Computed values

| Compound | Symmetry | Method | Result |
|---|---|---|---|
| La3MgCo | C2/m | r²SCAN | formation energy 0.0 eV per atom |
| trigonal IrNaRb$_2$Cl$_6$ | #164 | r²SCAN+rVV10 shifted to the HSE06 gap | refractive index at long wavelengths 1.76; electronic permittivity 3.08; refractive index at 589 nm 1.79; birefringence at long wavelengths 0.003; birefringence at 589 nm 0.003; Abbe number 33 |
| LaZn2PN4 | I-42m | r²SCAN | quadrupole coupling size (Zn) 24.5 MHz; highest NQR line (Zn) 7.34 MHz; field gradient Vzz (P) 0.101 ×10²¹ V/m²; field gradient's asymmetry (P) 0.00; field gradient Vzz (N) -3.95 ×10²¹ V/m²; field gradient's asymmetry (N) 0.29 |
| CaYIr4 | F-43m | r²SCAN | interband ε2 (3 eV) 9.2; interband ε2 (5 eV) 6.0 |
| orthorhombic FeBiBa$_2$O$_5$ | #36 | r²SCAN | mean spins with what they induce (Fe) 4.83 μB |
| monoclinic Y$_{13}$La$_3$O$_{24}$ | #5 | r²SCAN | gap slope with pressure 15.6 meV/GPa; calculated gap slope with log volume -2.21 eV; calculated least direct gap slope with log volume -3.03 eV; hydrostatic bulk modulus 141 GPa |
| orthorhombic Co$_2$SeO$_3$F$_2$ | #62 | r²SCAN+U | gap slope with pressure -15.6 meV/GPa; calculated gap slope with log volume 1.25 eV; calculated least direct gap slope with log volume 1.32 eV; log moment slope with log volume 0.04; hydrostatic bulk modulus 80.2 GPa |
| monoclinic SnPtO$_4$ | #10 | r²SCAN | mean electron effective mass 0.45 electron masses |
| tetragonal Al$_4$Ga$_3$PdBa$_2$ | #115 | r²SCAN | interband ε2 (0.5 eV) 44; interband ε2 (0.75 eV) 46; interband ε2 (1 eV) 26; interband ε2 (1.25 eV) 16; interband ε2 (1.5 eV) 21; interband ε2 (2 eV) 27 |
| orthorhombic ordered CrAs$_{0.25}$P$_{0.75}$ | #25 | r²SCAN | net magnetic moment 0.0 μB per atom |
| TaPd12Cu6 | R-3 | r²SCAN | mean Bader charge (Ta) 1.70 e; mean Bader charge (Pd) -0.26 e; mean Bader charge (Cu) 0.24 e |
| rhombohedral VNa$_3$K$_3$Cl$_8$ | #166 | r²SCAN + SOC | magnetic anisotropy constant 0.0035 MJ/m³; magnetic anisotropy energy 0.0086 meV per magnetic atom; spin magnetisation 0.09 T |
| trigonal WBi$_2$Ba$_3$O$_9$ | #165 | r²SCAN | field gradient Vzz (Bi) -16.4 ×10²¹ V/m²; field gradient's asymmetry (Bi) 0.00; quadrupole coupling size (Bi) 167 MHz; highest NQR line (Bi) 27.8 MHz; field gradient Vzz (W) 1.27 ×10²¹ V/m²; field gradient's asymmetry (W) 0.00 |
| tetragonal WNb | #129 | r²SCAN | bulk modulus 242 GPa |
| monoclinic TcKCl$_3$ | #15 | r²SCAN+rVV10 | gap slope with pressure -81.3 meV/GPa; calculated gap slope with log volume 1.68 eV; calculated least direct gap slope with log volume 1.68 eV; hydrostatic bulk modulus 20.7 GPa |
| cubic Rh$_2$GaSe$_4$ | #227 | r²SCAN | colour CIELAB (L*) 70; colour CIELAB (a*) -1; colour CIELAB (b*) -5; colour CIELAB (C*) 5 |